Calculated properties

Mg₃VO₄ (magnesium vanadium oxide) [P2/c, monoclinic] ((100) plane strained biaxially by -2.4%) was studied in r2SCAN+rVV10, where its calculated band gap equals 2.42 eV.